DFT results

- ordered Ga0.125Al0.875Sb [Cm], neutral O interstitial (O_i), 32-atom supercell: r2SCAN greatest distance moved by any host atom 0.740 Å
- Zr3Ta5C8 [Cm], neutral O interstitial (O_i), 48-atom supercell: r2SCAN greatest distance moved by any host atom 0.272 Å